Computed values

When a surface Mo atom (bonded to 10 Mo, and to Co of the adsorbate; level with the adsorbate-free surface's top heavy atom; one of 4 alike) beside the adsorbed product of the step CoCp2 → Co(C5H5)* + C5H5* on clean Mo(110) (coverage 0.89 per nm²) is calculated with PBEsol ΔSCF on r2SCAN+rVV10 geometries (remark: its lab check passed, but had no case like this; the product may have lower forms), the binding energy of the Mo 3d5/2 photoemission line (zero at the Fermi level, calibrated using one measured line) is 227.72 eV and the Mo 3d5/2 BE shift from the substrate signal is -0.17 eV.